Calculated properties

Crystal; Space group; Method; Remark; Energy of mixing from InSeO3F and TlSeO3F in the P21/m structure [meV/atom]
monoclinic TlInSe2O6F2; Pm, monoclinic; DFT-LDA; doubtful: the cell and its end members may not have kept one structure; 6.169